Calculated properties

r2SCAN+rVV10 gives Fm-3m BaF2(111) on graphene (remark: an idealized interface; this method failed its lab check) an ion-clamped inverse interfacial capacitance C<sub>i</sub>⁻¹ of 7.8 m²/F and a clamped-ion EOT penalty of 2.7 Å.